Computed values

Formula, Space group, System, Functional, Result
orthorhombic Cu₂TaTe₄Tl, Ama2, -, r²SCAN+rVV10, cell volume per atom 29 Å³ per atom
orthorhombic FeO₃Te, Pnma, "double counting: following, bands: pbesol, kelvin: 600, wavelength: 633", "PBEsol+DMFT at 600 K with no U on the anions, paramagnetic, at long wavelengths", long-wavelength refractive index from DMFT 2.35